{"compound": "RaTe", "space_group": "Cmcm", "method": "DFT (r2SCAN)", "atomic volume [Å³/atom]": 44.3}
{"compound": "Sn2Sb2O5", "space_group": "C2221", "method": "DFT (r2SCAN)", "atomic volume [Å³/atom]": 16.2}